Calculated properties

r²SCAN predicts that CuAlSnGeN₄ in I4̄, tetragonal has a shear modulus of elasticity of 83 GPa and a modulus of elasticity in tension of 215 GPa. r²SCAN gives AcTh₃Ru₄ in Pm, monoclinic a mean atomic volume of 23 Å³ per atom. r2SCAN+rVV10 gives CsHf₂Ge₂As₂ in I4/mmm, tetragonal a formation energy per atom of -0.7 eV atom⁻¹. r²SCAN predicts that ScPS in Pnma has an area-weighted mean surface energy from the Wulff construction of 0.57 J/m^2, a dominant facet family's share of the equilibrium crystal shape (ECS) area of 44 %, an ECS flatness of 1.97, an elongation of the equilibrium crystal habit of 1, a Wulff crystal sphericity of 0.82 and a formation energy E_f of 5 nm NPs of -1.483 eV atom⁻¹. r2SCAN+U, scaled to measurement gives ordered Ba₀.₅Ca₀.₅Ga₂O₄ in Imm2, orthorhombic a photoluminescence (PL) emission energy of divalent manganese from r2SCAN with a Hubbard U correction of 1.80 eV. r²SCAN gives Sc₄Pt₁₂Be in Im3̄m, cubic a compression modulus of 209 GPa. r²SCAN gives Li₂HfN₂ in P6₃/mmc, hexagonal a volumetric mass density of 7.40 g/cm³ and an energy of cohesion of 4.99 eV atom⁻¹. r2SCAN+rVV10 predicts that Zr₃Ni₂CuSn₃ in Imm2, orthorhombic has a net magnetic moment μ of 0.0 Bohr magnetons per atom. r²SCAN gives the (001) surface of Li6Mg2Cd3ZnTe6Br6 in Pm a surface energy σ of 0.2 J/m^2. r2SCAN+U predicts that K₇Mo₃O₁₃ in P1, triclinic (remark: the magnetic order is undecided) has a largest site-resolved magnetic moment of 0.92 μ_B, a saturation magnetic polarisation Js of 0.03 T and a min(E_non-FM) − EFM of 0.0 meV per magnetic atom. r2SCAN+rVV10 gives LiBN in Immm a net magnetic moment μ of 0.0 Bohr magnetons per atom. r2SCAN+rVV10 predicts that a (110)-oriented Na₃Ba₂Th₃F₁₈ surface in Cm, monoclinic (remark: may be polar) has a surface energy σ of 0.5 J/m^2.